First-principles data

According to PBEsol on HSE06 geometries, a pair made of C at a substitutional site and Bi at a substitutional site in diamond cubic silicon (charge 0, spin 1/2, about C3v symmetry, nucleus: Si with 4 Si at 2.35 to 2.36 Å, 5.6 Å from the atom with the most spin, mean of 3 alike) (remark: the isotropic part lacks core polarization) has an isotropic hyperfine interaction with the ²⁹Si nucleus of -20.3 MHz and a ²⁹Si anisotropic hyperfine parameter b (with A∥ = a + 2b) of -0.58 MHz.